Within r2SCAN+rVV10, wurtzite Al0.67Sc0.33N alloyed with Zn and Hf at 8.33% and 8.33% of the cation sites, respectively (0 GPa, Al24Sc16Hf4Zn4N48 quasirandom supercell, single configuration) is found to have a mean Born effective charge of Al, ⊥ c of 2.69 e, a mean Born effective charge of aluminum parallel to the c axis of 2.79 e, a mean Born effective charge of Sc, ⊥ c of 3.03 e, a mean Born effective charge of scandium parallel to the c axis of 3.34 e, a mean Born effective charge of Hf, ⊥ c of 3.61 e and a mean Born effective charge of hafnium parallel to the c axis of 4.38 e. wurtzite AlN with Mg on 25% of the cation sites and Ta on 12.5% of the cation sites ((0001) film at -3% biaxial strain, one quasi-random Al30Mg12Ta6N48 cell) was studied in r2SCAN+rVV10, where its mean Born effective charge of Al, ⊥ c equals 2.62 e, its mean Born effective charge of aluminum parallel to the c axis equals 2.68 e, its mean Born effective charge of Ta, ⊥ c equals 3.84 e, its mean Born effective charge of tantalum parallel to the c axis equals 4.39 e, its mean Born effective charge of Mg, ⊥ c equals 1.83 e and its mean Born effective charge of magnesium parallel to the c axis equals 2.02 e. wurtzite AlN alloyed with Mg and Zr at 16.7% and 16.7% of the cation sites, respectively ((0001) film, -3% biaxial strain, one Al32Mg8Zr8N48 SQS) was studied in r2SCAN+rVV10, where its mean Born effective charge of Al, ⊥ c equals 2.60 e, its mean Born effective charge of aluminum parallel to the c axis equals 2.71 e, its mean Born effective charge of Mg, ⊥ c equals 1.85 e, its mean Born effective charge of magnesium parallel to the c axis equals 1.99 e, its mean Born effective charge of Zr, ⊥ c equals 3.92 e and its mean Born effective charge of zirconium parallel to the c axis equals 4.08 e. ZrO2:Al,Mo (12.5 and 6.25 cat%, respectively) in the monoclinic P21/c phase (0 GPa, Zr26Al4Mo2O64 quasirandom supercell, single configuration) was studied in r2SCAN+rVV10 (remark: the monoclinic phase is strongly distorted), where its average dynamical charge of Al, Born (transverse) equals 3.39 e, its average dynamical charge of Zr, Born (transverse) equals 5.29 e, its average dynamical charge of Mo, Born (transverse) equals 6.13 e and its average dynamical charge of O, Born (transverse) equals -2.55 e. Within r2SCAN+rVV10, Al-doped wurtzite Ga0.75Sc0.25N with Al on 50% of cation sites (0 GPa, Al24Sc12Ga12N48 quasirandom supercell, single configuration) is found to have a mean Born effective charge of Al, ⊥ c of 2.63 e, a mean Born effective charge of aluminum parallel to the c axis of 2.75 e, a mean Born effective charge of Ga, ⊥ c of 2.63 e, a mean Born effective charge of gallium parallel to the c axis of 2.74 e, a mean Born effective charge of Sc, ⊥ c of 2.99 e and a mean Born effective charge of scandium parallel to the c axis of 3.28 e. Within r2SCAN+rVV10, wurtzite AlN with In on 4.17% of the cation sites (stress-free, one quasi-random Al46In2N48 cell) is found to have a mean Born effective charge of Al, ⊥ c of 2.54 e, a mean Born effective charge of aluminum parallel to the c axis of 2.69 e, a mean Born effective charge of In, ⊥ c of 2.60 e, a mean Born effective charge of indium parallel to the c axis of 2.81 e, a mean Born effective charge of N, ⊥ c of -2.54 e and a mean Born effective charge of nitrogen parallel to the c axis of -2.69 e. In-doped wurtzite AlN with In on 16.7% of cation sites (0 GPa, Al40In8N48 quasirandom supercell, single configuration) was studied in r2SCAN+rVV10, where its mean Born effective charge of Al, ⊥ c equals 2.56 e, its mean Born effective charge of aluminum parallel to the c axis equals 2.69 e, its mean Born effective charge of In, ⊥ c equals 2.64 e, its mean Born effective charge of indium parallel to the c axis equals 2.88 e, its mean Born effective charge of N, ⊥ c equals -2.57 e and its mean Born effective charge of nitrogen parallel to the c axis equals -2.72 e. Within r2SCAN+rVV10, wurtzite AlN alloyed with Zn and Hf at 16.7% and 16.7% of the cation sites, respectively ((0001) film, +3% biaxial strain, one Al32Zn8Hf8N48 SQS) is found to have a mean Born effective charge of Al, ⊥ c of 2.64 e, a mean Born effective charge of aluminum parallel to the c axis of 2.83 e, a mean Born effective charge of Zn, ⊥ c of 1.90 e, a mean Born effective charge of zinc parallel to the c axis of 2.01 e, a mean Born effective charge of Hf, ⊥ c of 3.60 e and a mean Born effective charge of hafnium parallel to the c axis of 4.36 e.